Calculated properties

Within rev-vdW-DF2//r²SCAN+rVV10, the reaction Mo(PhEt)2 → C16H19Mo* + H* (by C-H scission; Mo(PhEt)2 = bis(ethylbenzene)molybdenum) at a full inhibitor layer of butanethiol (bound by BuSH → C4H9S* + ½ H2; 5.9 per nm²), less one molecule per cell, on bare Mo(110) (1.54 nm² cell) (remark: not checked against measurements; a structure isn't fully relaxed) is found to have a reaction energy (from the separated reactants to the adsorbed products) of 0.74 eV.
Within optB88-vdW//r²SCAN+rVV10, the reaction Ru(EtCp)(NC4H4) → C11H12NRu* + H* (by C-H scission; Ru(EtCp)(NC4H4) = (ethylcyclopentadienyl)(pyrrolyl)ruthenium) at a full inhibitor layer of bis(dimethylamino)dimethylsilane (bound by SiMe2(NMe2)2 → SiC6H17N2* + ½ H2; 1.9 per nm²) on clean Ru(0001) surface (1.57 nm² periodic slab model) (remark: not checked against measurements) is found to have a reaction energy (from the separated reactants to the adsorbed products) of 0.32 eV.